| compound | symmetry | system | method | D(E) averaged from about 0.4 eV below to about 0.4 eV above E_F [states/eV per atom] |
|---|---|---|---|---|
| NiAs-type AlP | P63/mmc | Ir substituting for Al, 1 in 24 | DFT-LDA | 0.179 |